Computed values

H adatom on Mo(321) precovered with 12.6 NH per nm², simulation cell of 1.11 nm² in the surface plane / optB88-vdW//rev-vdW-DF2 (remark: the same calculation in rev-vdW-DF2 missed its lab check on clean surfaces) / formation energy (against H2(g)) -0.65 eV / change in adsorption energy from the clean surface (positive if weaker) 0.11 eV
VN in P-6m2, Ag migration by the vacancy mechanism, on N's site, paired with a vacancy of N / HSE06 on r2SCAN geometries (remark: not checked against measurements; an upper bound; a hybrid on so coarse a k-mesh is unreliable in a metal; activation energies built on it missed their lab check) / migration barrier (within the (001) plane) 3.24 eV
ferroelectric LiTaO₃ in R3c, Cl_{O} center / HSE06 (remark: the host's gap is unsure; this method missed its lab check) / transition level below conduction band (+1/0) 0.28 eV
beta-Ga2O3 in C2/m, Ge on Ga's site next to Mg on Ga's site, charge +1, spin 1/2, on the Ga site with 4 O at a mean 1.84 Å and the Ga site with 6 O at a mean 2.00 Å, about C1 symmetry, nucleus: Ga with 4 O at 1.82 to 1.91 Å, 3.25 Å from the atom with the most spin / PBEsol on HSE06 geometries / net spin on the atom (in its Voronoi cell) -0.002 electrons
Ta(CH₃)(NH₂)Cl₂(ads) → Ta(CH₃)Cl₂(ads) + NH₂(ads) on ε-TaN(10-11) (N termination) / harmonic transition-state theory on rev-vdW-DF2 (remark: this method missed its lab check on barriers) / log10 of the forward rate constant in s⁻¹ (200 °C) 5.3 / log10 of the forward rate constant in s⁻¹ (300 °C) 6.8 / log10 of the forward rate constant in s⁻¹ (400 °C) 7.8 / log10 of the backward rate constant in s⁻¹ (300 °C, per site at unit coverages) 1.4
trigonal Cu₂Al₃ in P-3m1, freestanding 0.86-nm-diameter nanowire oriented along the [0001] direction, wire stoichiometry Al₁₂Cu₈, 20 atoms in the 1D unit cell / RPBE on rescaled r2SCAN geometries (remark: this method missed its lab check on elements' work functions) / work function 4.45 eV
tetragonal ordered Mg₀.₅Zn₀.₅Se in P-4m2, Ta_{Zn} center, chemically ordered alloy / r2SCAN+rVV10 with HSE06 band edges (remark: spin-orbit coupling matters here, and is left out; less sure for a partly filled d or f shell; the host's gap may be too narrow) / transition level above valence band (+2/+1) 1.24 eV / transition level below conduction band (+2/+1) 1.70 eV
zinc-blende GaAs, nearest-neighbor Ga_{As}–N_{As} pair, charge -2, Cs symmetry, local vibrational mode: the 2nd highest of 3 / r2SCAN / isotope shift of the harmonic wavenumber (¹⁵N in place of ¹⁴N at the defect's N) -14.3 cm-1
initially bare diamond(100), with symmetric dimers (2×1), after adsorbing 11.9 Cl per nm², 1.01 nm² cell / rev-vdW-DF2//r2SCAN+rVV10 (remark: r2SCAN+rVV10 missed its lab check on level shifts; r2SCAN+rVV10's magnetism here may be an artefact) / shift of the vacuum level from the unmodified surface (against the potential deep in the slab) -0.19 eV
Ga-Zn-O in the amorphous phase (Ga:Zn at. ratio 1:5), Zn atom (bonded to 4 O; 2.92 Å from the defect) at an O vacancy (charge 0; the missing O was bonded to 4 Zn; nearest metals Zn at 1.5 Å, Zn at 1.7 Å, Zn at 2.4 Å, Zn at 2.9 Å and Zn at 3.0 Å) / r2SCAN (remark: not checked against measurements; a learned potential made the glass; includes a lasting rearrangement of the glass; with the core hole its sign may differ) / initial-state Zn 1s binding-energy shift (relative to its element's mean in the defect-free film) 0.54 eV / initial-state Zn 1s binding-energy shift (relative to the same atom without the defect) 0.85 eV
hafnon (HfSiO₄), Co_{Hf} center, total magnetization (μB): 3 for q = -2, 2 for q = -3 / r2SCAN (remark: such values missed their lab check) / relaxation energy (charge -2, from the geometry of charge -3) 1.05 eV / Huang Rhys factor (charge -2, from the geometry of charge -3) 28 / effective phonon energy (charge -2, along the -2/-3 configuration coordinate) 29 meV / effective phonon energy (charge -3, along the -2/-3 configuration coordinate) 24 meV / emission width at 0 K (hole capture at charge -3) 0.54 eV
hydroxylated m-ZrO₂(-111) at a bridging OH coverage of 4.5 nm⁻², I atom (bonded to C, and to Zr of the surface) of intact adsorbed EtI, at a coverage of 0.75/nm² / PBEsol ΔSCF on r2SCAN+rVV10 geometries (remark: not checked against measurements) / core-level I 3d5/2 binding-energy shift (relative to I bonded to C in gaseous EtI) -0.71 eV